{"compound": "Hg4Mg3Se2Te5", "space_group": "R3m, No. 160", "system": "uniaxial [0001] strain of -0.8%", "method": "BEEF-vdW", "volume per atom [A^3/atom]": 34.3}